DFT results

Calculations on LiTi3O4 (Amm2, #38) with DFT-r2SCAN yield a largest site-resolved magnetic moment of 0.45 μB, a saturation magnetic polarisation Js of 0.00 T, an absolute DOS spin polarization at EF of 0.00 % and a lowest energy among non-FM spin configurations, referenced to FM of -13 meV per magnetic atom.
With DFT-r2SCAN, we obtain for Mn6Sn2B (Fm-3m, #225) a largest site-resolved magnetic moment of 3.27 μB, a saturation magnetic polarisation Js of 0.00 T, an absolute DOS spin polarization at EF of 0.00 % and a lowest energy among non-FM spin configurations, referenced to FM of -20 meV per magnetic atom.
Calculations on Ti5OsSi12O36 (C2, #5) with r2SCANh (remark: the magnetic order is undecided) yield a largest site-resolved magnetic moment of 0.99 μB and a saturation magnetic polarisation Js of 0.04 T.
Calculations on chalcopyrite AgFeSe2 with DFT-r2SCAN yield a largest site-resolved magnetic moment of 3.45 μB, a saturation magnetic polarisation Js of 0.00 T and a lowest energy among non-FM spin configurations, referenced to FM of -432 meV per magnetic atom.